| Crystal | Space group | Functional | Remark | Result |
|---|---|---|---|---|
| ordered Cd₀.₅Zn₀.₅Se | P3m1 | r2SCAN+D3(BJ) | doubtful: it includes the strain energy of another functional's geometry | formation energy from the elements -0.73 eV atom⁻¹ |
| CInNZr | P4/mmm | SevenNet-0 (machine-learned potential) | - | lowest q = 0 optical phonon frequency ν_opt (minus sign if imaginary) 115.8 cm-1 |